Task: estimate the SevenNet-0 (machine-learned potential) result for TiPdSi (P4/nmm).
Answer: formation energy per atom -0.59 eV/atom

Task: estimate the r²SCAN+rVV10+SOC result for Pd6BiTe2 (I4mm).
Answer: formation energy per atom -0.28 eV/atom